DFT results

compound & system & functional & remark & result \\
\hline
N occupying the oxygen site in underdense a-InGaZnO4 (ρ = 5.53 g cm⁻³) & where the host O had bonds of 1.90, 2.02, 2.11 and 2.12 Å to Ga, Zn, In and Zn, respectively & DD-PBE0 & a learned potential made the glass; not checked against measurements, and a related check on crystals missed; a single hole may be bound too weakly; one site in one model & effective correlation energy U -0.64 eV \\
SiO2 on Si(111) & Si dangling bond (backed by three Si, a centre of the Pb family) near the interface, 0.9 Å into the Si from interface 2 & HSE06 hybrid DFT & one site in one model; this method failed its lab check & effective U for charge state 0 0.85 eV \\
Si vacancy near the interface of SiO2 on 4H-SiC(11-20) & site coordinated to 4 C in the 4H-SiC layer, at a distance of 3.8 Å from interface 2 & HISS & one site in one model; the defect moves or rebonds away from this site; the same calculation in HSE06 missed its lab check & effective U for charge state +1 0.93 eV; effective U for charge state 0 -0.35 eV; effective U for charge state -1 0.73 eV \\
near-interfacial H_i defect in a heterostructure of HfO2/SiO2 on Si0.75Ge0.25(001) epitaxially strained to Si & 1.6 Å into the amorphous SiO2 from interface 1, the upper (001) face of Si0.75Ge0.25 against SiO2, bonded to 1 O at charge +1, bonded to 1 Si at charge -1 & TASK & one site in one model; a lower state of another sort isn't counted; its depth differs with its charge; the same calculation in HSE06 missed its lab check & effective U for charge state 0 -2.66 eV \\
an N vacancy near the interface of SiO2 on Si3N4 & 1.1 Å into the amorphous Si3N4 from interface 2, at a site bonded to 3 Si & HSE06 hybrid DFT & one site in one model; the defect moves or rebonds away from this site; this method missed its lab check & effective U for charge state 0 0.39 eV \\
nitrogen vacancy near the Si4O5N2/Si(001) interface & d = 0.1 Å from interface 2 into a-Si4O5N2, local coordination 3 × Si & TASK & one site in one model; the defect moves or rebonds away from this site; includes a wider rearrangement of the stack; the same calculation in HSE06 missed its lab check & effective U for charge state 0 -0.56 eV \\
N_O in amorphous In-Ga-Zn-O (In:Ga:Zn = 3:1:1) & at an O site with original Zn–O bonds of 2.00 and 2.06 Å and In–O bonds of 2.12 and 2.21 Å & DD-PBE0 & a learned potential made the glass; not checked against measurements, and a related check on crystals missed; a single hole may be bound too weakly; one site in one model & effective correlation energy U -0.25 eV \\
V_Ge near the interface of Si0.5Ge0.5 grown pseudomorphically on Si(001) & depth in Si0.5Ge0.5 = 2.1 Å relative to interface 1, first-shell neighbours 2×Ge, 2×Si & r2SCAN meta-GGA & one site in one model; the same calculation in HSE06 missed its lab check & effective U for charge state -1 0.14 eV \\